DFT results

Ni2InSn (space group P4/mmm) | PBEsol | phonon contribution to the basal-plane electrical resistivity at 300 K 19.63 micro-ohm cm | c-axis ρe-ph at 300 K 18.70 micro-ohm cm | EPC constant λ 0.583 | electron MFP at 300 K 8.029 nm
AlTaTi2C2 (space group P3m1, No. 156) | r2SCAN | phonon contribution to the basal-plane electrical resistivity at 300 K 28.93 micro-ohm cm | c-axis ρe-ph at 300 K 84.34 micro-ohm cm | EPC constant λ 0.265 | electron MFP at 300 K 9.489 nm